{"formula": "Mo13W3", "sg": "Amm2", "case": "neutral V_Mo (site 2 of 7), 32-atom host supercell", "xc": "PBEsol", "remark": "doubtful", "mean density of states in a window of roughly ±0.4 eV centred on E_F [states/eV per atom]": 0.592}